Computed values

Compound	System	Theory	Remark	Minimum bond distance r_min(Zr–O) [angstrom]	Maximum bond distance r_max(Zr–O) [angstrom]	r(Zr_surf–O_ads) [angstrom]
hydroxylated monoclinic ZrO2(001), with 7.5 bridging OH per nm²	surface Zr atom (bonded to 6 O, and to O of the adsorbate; 1.1 Å below the adsorbate-free surface's top heavy atom) beside reacted acetic acid (split into C2H3O2 (on Zr) and H (on O)), coverage 0.93 per nm²	r2SCAN+rVV10	other products may be lower	2.07	2.26	2.19